Computed values

rev-vdW-DF2 run on solid phase of Au(PF3)Cl, molecular crystal, orthorhombic, sp. gr. Pnma, 4 f.u. per unit cell finished: mean Au-Cl bond length = 2.298 Å, mean Au-P bond length = 2.204 Å, shortest intermolecular Cl-P contact = 3.42 Å, shortest intermolecular P-F contact = 3.18 Å, shortest intermolecular Cl-F contact = 3.15 Å, shortest intermolecular Au-Au contact = 3.22 Å